First-principles data

[DFT (r2SCAN)] Ba2ZnWO6 [Fm-3m]: magnetic moment = 0.00 μB per atom
[r2SCANh] Fe1 I1 Li2 O6 [R-3]: magnetic moment = 0.00 μB per atom
[optB86b-vdW] As2 Ge2 Se5 [P-3m1]: magnetic moment = 0.00 μB per atom
[r2SCAN+rVV10] Bi1 I2 Mg1 [R-3m]: magnetic moment = 0.00 μB per atom
[DFT (r2SCAN)] Bi1 Na2 Tl1 [Pmmn]: magnetic moment = 0.00 μB per atom
[r2SCAN+rVV10] Ba1 Pb4 S5 [I4/m]: magnetic moment = 0.00 μB per atom
[DFT (r2SCAN)] C1 N1 Nb2 [I4_1/amd]: magnetic moment = 0.00 μB per atom
[DFT-PBEsol] Co1 S4 Ti2 [Fd-3m] (remark: the magnetic order is undecided): magnetic moment = 0.16 μB per atom
[DFT (r2SCAN)] Ir1 Pb2 Zr6 [P-62m]: magnetic moment = 0.00 μB per atom
[DFT (r2SCAN)] C1 Mg1 N2 V2 [P-3m1]: magnetic moment = 0.00 μB per atom
[r2SCAN+rVV10] C2 Cs1 Pd1 Rb1 [Pmn2_1]: magnetic moment = 0.00 μB per atom
[r2SCANh] As2 Ba1 S2 Te2 [P-1]: magnetic moment = 0.00 μB per atom
[DFT (r2SCAN)] B2 Na1 O6 Ta1 [R-3]: magnetic moment = 0.00 μB per atom
[DFT (r2SCAN)] Bi2 S4 Sn1 [R-3m]: magnetic moment = 0.00 μB per atom
[r2SCAN+rVV10] Ac2 Ca1 Te7 [Cmcm]: magnetic moment = 0.00 μB per atom
[r2SCAN+rVV10] K3SbO3 [R3m]: magnetic moment = 0.00 μB per atom
[PBE0] Al1 C1 O1 Sc1 [R-3m]: magnetic moment = 0.00 μB per atom
[r2SCAN+rVV10] Na1 O1 Tl1 [R-3m]: magnetic moment = 0.00 μB per atom
[r2SCAN+rVV10] Na3 Pa1 Te4 [I-43m]: magnetic moment = 0.00 μB per atom
[DFT (r2SCAN)] Nb1 S1 Se1 [Pm]: magnetic moment = 0.00 μB per atom
[DFT (r2SCAN)] H5 Ni1 Ti4 [I-4m2]: magnetic moment = 0.00 μB per atom
[DFT (r2SCAN)] As2 Ga1 Li3 [Cmce]: magnetic moment = 0.00 μB per atom
[DFT (r2SCAN)] Li3PbSn2 [P4/mmm]: magnetic moment = 0.00 μB per atom
[r2SCAN+rVV10] Na2 O6 Te1 Ti1 [Fm-3m]: magnetic moment = 0.00 μB per atom